{"formula": "chalcopyrite MgSiP2", "case": "(116) surface", "xc": "r²SCAN", "surface formation energy [J m-2]": 1.05}
{"formula": "cubic perovskite RbPaO3", "case": "(110) surface", "xc": "r²SCAN+rVV10", "surface formation energy [J m-2]": 1.22}
{"formula": "CoHf2N4", "sg": "Fd-3m", "xc": "r²SCAN", "V/N [A^3/atom]": 12.2}
{"formula": "LiPtSb2", "sg": "P-3m1", "xc": "r²SCAN", "E_f [eV/atom]": -0.58}
{"formula": "PbBi4Ge5O18", "sg": "Pm", "xc": "r²SCANh", "calculated band-gap energy [eV]": 3.14}
{"formula": "Li11Ga4C24", "sg": "P-3m1", "xc": "r²SCAN", "weighted surface energy of the Wulff shape [J m-2]": 0.36, "Wulff area fraction of the main facet family [%]": 88, "equilibrium crystal shape (ECS) flatness": 12.45, "equilibrium crystal shape (ECS) elongation": 1, "sphericity Ψ of the equilibrium particle shape": 0.39}
{"formula": "Sc5GeNb18S36", "sg": "P312", "xc": "r²SCAN", "V/N [A^3/atom]": 19.1}
{"formula": "B4Se3S3", "sg": "P-62c", "xc": "optB86b-vdW", "sliding barrier ΔE_slide [meV Å⁻²]": 1.46, "interlayer sliding barrier (at the harder gap if there are two) [meV Å⁻²]": 1.46}